crystal  space group  system  theory  shortest Pt–S separation, defect charge +2 [Å]  shortest Pt–S separation, defect charge 0 [Å]
Ge4Se3S  P-1  interstitial Pt, an ordered alloy  DD-RSH-CAM  2.37  2.29